With HSE06 at r²SCAN's lattice, we obtain for a scandium-on-silicon substitution next to an interstitial fluorine atom (Sc_Si–Fᵢ) in 4H-CSi (4H polytype, charge -2, Cs symmetry, local vibrational mode: the 2nd highest of 4, mostly of atoms other than the defect's F) a harmonic vibrational frequency of 1056 cm^-1.
With HSE06 (relaxed in HSE06), we obtain for H interstitial in amorphous In-Ga-O (In:Ga = 1:5) (EF = E_CBM, μ = ½E(H₂)) (remark: a learned potential made the glass; the activation energy is too high, to judge by measurements) a SD over samples of E_f,min + Em,LR, q = +1 of 0.12 eV.
Calculations on a 2-atom In nanocluster on a bare rutile TiO₂(110) support (most stable of the structures adsorbed flat) with r²SCAN+rVV10 (remark: depends on the slab's thickness) yield a d_min(In-In) in the cluster of 3.86 Å, a shortest distance to a surface O atom of 2.31 Å, a Bader charge transfer from the cluster to the support (positive when the cluster loses electrons) of 1.55 e, a ms of the cluster (Hirshfeld, net) of 0.0 Bohr magnetons and a cluster–support adhesion energy, E_adh (gas-phase cluster fixed in the adsorbed geometry as reference, positive for binding) of 4.10 eV.
Calculations on a Zn atom (bonded to 5 O at 1.92 to 2.47 Å) in amorphous gallium-zinc oxide (1:1 Ga:Zn) (no defects, quench #7) with r²SCAN (remark: such values missed their lab check; a learned potential made the glass) yield a ⁶⁷Zn NMR quadrupolar coupling parameter C_Q of -28.5 MHz and an EFG asymmetry parameter η of 0.25.
Calculations on the reaction GeH3Cl(g) → GeH3* + Cl* (dissociative adsorption; GeH3 goes to the Si rest atom and Cl to the Si adatom) at an adatom and the nearest rest atom (bare Si and bare Si) on clean Si(111)-2x2, adatom model (surface supercell of 1.54 nm²) with transition-state theory on rev-vdW-DF2//r²SCAN+rVV10 (remark: r2SCAN+rVV10 missed its lab check on barriers) yield a log₁₀ of the rate of crossing the barrier from the gas, per free site, in s⁻¹, at p = 1 Torr and T = 400 °C of 1.5, a log₁₀ of the rate of crossing the barrier from the gas, per free site, in s⁻¹, at p = 1 Torr and T = 600 °C of 1.7, a log₁₀ of the rate of crossing the barrier from the gas, per free site, in s⁻¹, at p = 1 Torr and T = 800 °C of 2.0, a log₁₀ of the rate of crossing the barrier from the gas, per free site, in s⁻¹, at p = 1 Torr and T = 1000 °C of 2.1, a log10 k (s⁻¹) for barrier crossing from the adsorbed state, 400 °C of 9.5 and a log10 k (s⁻¹) for barrier crossing from the adsorbed state, 600 °C of 10.2.
Calculations on the ligand transfer F* + SiCl3(CH3) → Cl* + SiFCl2(CH3), which hands Cl to a top Zr atom (originally bonded to 6 F) on beta-ZrF₄ (100) (cell area 1.54 nm²) with r²SCAN+rVV10 yield a length of the newly formed Cl-Zr bond in the product of 2.32 Å.
Calculations on a stack of α-In2Se3 (fourfold side up), α-In2Se3 (fourfold side down) and α-In2Se3 (fourfold side down) (bottom to top) in AcBbA CaAbC BcCaB stacking (site order: bottom to top, uppercase = anion) with rev-vdW-DF2 (remark: not checked against measurements; rough, as the gap is nearly or fully closed; sensitive to the choice of valence shells) yield a separation of the closest atomic planes of layers 1 and 2 (numbered bottom to top) of 3.022 Å and a separation of the closest atomic planes of layers 2 and 3 (numbered bottom to top) of 3.044 Å.
With r²SCAN+rVV10, we obtain for Sc-substituted polar orthorhombic HfO₂ with Sc on 6.25% of cation sites and 1.56% of the O sites vacant to compensate it ((001)-oriented film at 0% epitaxial strain, biaxial, one Hf₃₀Sc₂O₆₃ special quasirandom structure, uniform switching through the Pbcm phase, oxygen ions passing through the cation planes) (remark: not checked against measurements) a ferroelectric switching barrier of 168.4 meV per formula unit, an energy difference between the reversed and initial states at fixed dopant positions of 1.8 meV per formula unit and a half the switched polarization along c of 67.5 μC/cm2.